r2SCAN+rVV10 run on amorphous GeSe2, one Xe atom, at one cell's bottleneck, centred 2.17 Å from the nearest atom of the undisturbed glass, closest contact Xe to Se 3.50 Å, at the transition state (remark: a learned potential made the glass; the top is approximate, as no saddle converged) finished: Bader charge of Xe = 0.00 e, largest displacement of an atom of the glass = 1.81 Å, strain energy of the glass = 0.93 eV